Calculated properties

HSE06 ΔSCF on r2SCAN+rVV10 geometries run on clean, symmetrically dimerized (2×1) diamond(100) surface, Cl atom (bonded to Hf; Cl-Hf 2.35 Å) of intact adsorbed HfCl4, coverage 0.99 × 10¹⁴ cm⁻² (remark: its lab check passed, but had no case like this; a lower magnetic state wasn't used) finished: BE(Cl 2p3/2) relative to E_vac of the surface prior to adsorption (single-line experimental calibration) = 204.19 eV
r2SCAN ΔSCF on r2SCAN+rVV10 geometries run on bare Co(0001) surface, Cl atom (bonded to Ti, and to Co of the surface; one of 2 alike) of intact adsorbed TiCl4, coverage 1.19 × 10¹⁴ cm⁻² (remark: its lab check passed, but had no case like this) finished: BE(Cl 2p3/2) relative to the Fermi edge with single-line experimental calibration = 198.36 eV
PBEsol ΔSCF on r2SCAN+rVV10 geometries run on Ge(100)-(2×1) with one OH and one H coadsorbed on each dimer in a non-alternating arrangement along the row, Cl atom (in Cl2HSi; bonded to Si; one of 2 alike) of reacted SiH2Cl2 (split into Cl2H2OSi (with OH from the slab, with no bond to the surface) and H (on Ge)), coverage 0.78 × 10¹⁴ cm⁻² (remark: its lab check passed, but had no case like this; other products may be lower) finished: BE(Cl 2p3/2) relative to E_vac of the surface prior to adsorption (single-line experimental calibration) = 204.86 eV
PBEsol ΔSCF on r2SCAN+rVV10 geometries run on bare, unpassivated (100) TiN, Cl atom (bonded to Ga, and to Ti of the surface) of intact adsorbed GaCl3, coverage 0.86 × 10¹⁴ cm⁻² (remark: its lab check passed, but had no case like this; partly dissociated, with a bond stretched by over 18%; at best metastable, as a reacted form is lower) finished: BE(Cl 2p3/2) relative to the Fermi edge with single-line experimental calibration = 198.43 eV
r2SCAN ΔSCF on r2SCAN+rVV10 geometries run on SiO2(101) (α-cristobalite, OSiMe3: 2.4 nm⁻², OH: 2.4 nm⁻²), Cl atom (bonded to Si; accepting an H bond from O; one of 2 alike) of intact adsorbed SiCl2, coverage 0.61 × 10¹⁴ cm⁻² (remark: its lab check passed, but had no case like this; one of several forms of this termination; at best metastable, as a reacted form is lower) finished: BE(Cl 2p3/2) relative to E_vac of the surface prior to adsorption (single-line experimental calibration) = 203.87 eV
PBEsol ΔSCF on r2SCAN+rVV10 geometries run on hydroxylated m-ZrO2(-111) slab with 4.5 bridge-bonded OH per nm² of surface, Cl atom (bonded to Al, and to Zr of the surface) of intact adsorbed AlCl3, coverage 0.75 × 10¹⁴ cm⁻² (remark: its lab check passed, but had no case like this; a bond of the surface opens) finished: BE(Cl 2p3/2) relative to E_vac of the surface prior to adsorption (single-line experimental calibration) = 203.54 eV
r2SCAN ΔSCF on r2SCAN+rVV10 geometries run on TiO2(001) (anatase, hydroxylated, terminal OH at 4.7 nm⁻²), Cl atom (in Cl5Si2; bonded to Si; one of 5 alike) of the adsorbed product of the step O-H* + Si2Cl6 → O-Si(SiCl3)Cl2* + HCl (SiCl3 = trichlorosilyl), coverage 0.78 × 10¹⁴ cm⁻² (remark: its lab check passed, but had no case like this; the real surface's full reconstruction is left out; the product may have lower forms) finished: BE(Cl 2p3/2) relative to E_vac of the surface prior to adsorption (single-line experimental calibration) = 205.32 eV
r2SCAN ΔSCF on r2SCAN+rVV10 geometries run on clean monoclinic HfO2(-111) surface, Cl atom (in Cl5W; bonded to W; Cl-W 2.34 Å) of reacted WCl6 (split into Cl5W (on Hf and O) and Cl (on Hf)), coverage 0.76 × 10¹⁴ cm⁻² (remark: its lab check passed, but had no case like this; other products may be lower; less sure, as electrons probably drifted into a level that the hole pulls down) finished: BE(Cl 2p3/2) relative to E_vac of the surface prior to adsorption (single-line experimental calibration) = 203.73 eV
r2SCAN ΔSCF on r2SCAN+rVV10 geometries run on bare MgO(100), Cl atom (in Cl3Ti; bonded to Ti, and to Mg of the surface) of the adsorbed product of the step TiCl4 → TiCl3* + Cl*, coverage 0.71 per nm² (remark: its lab check passed, but had no case like this; the product may have lower forms) finished: BE(Cl 2p3/2) relative to E_vac of the surface prior to adsorption (single-line experimental calibration) = 202.52 eV
HSE06 ΔSCF run on HfO2/SiO2/Si0.75Ge0.25(001) (channel strained to Si), added Cl atom (bonded to 1 Si at 2.08 Å; 0.5 Å into the amorphous SiO2 from the Si0.75Ge0.25/SiO2 interface at the channel's lower face) at a Si dangling bond (backed by two Ge and one Si) with added Cl (charge 0; 0.1 Å into the Si0.75Ge0.25 from the Si0.75Ge0.25/SiO2 interface at the channel's lower face) in a stack (remark: atoms' shifts narrowly missed their lab check; one small model of the interface; the alloy is an ordered stand-in) finished: chlorine 2p3/2 core-electron binding energy (ref. Si0.75Ge0.25 VBM, single-line experimental calibration) = 198.59 eV
PBEsol ΔSCF on r2SCAN+rVV10 geometries run on bare Rh(111) surface, Cl atom (in Cl4Ta; bonded to Ta, and to Rh of the surface; one of 3 alike) of the adsorbed product of the step TaCl5 → TaCl4* + Cl*, coverage 1.01 × 10¹⁴ cm⁻² (remark: its lab check passed, but had no case like this; the product may have lower forms) finished: BE(Cl 2p3/2) relative to the Fermi edge with single-line experimental calibration = 198.62 eV
PBEsol ΔSCF on r2SCAN+rVV10 geometries run on bare W(110) surface, Cl atom (bonded to 3 W of the surface) of the adsorbed product of the step TiCl4 → TiCl3* + Cl*, coverage 0.88 × 10¹⁴ cm⁻² (remark: its lab check passed, but had no case like this; the product may have lower forms) finished: BE(Cl 2p3/2) relative to the Fermi edge with single-line experimental calibration = 199.65 eV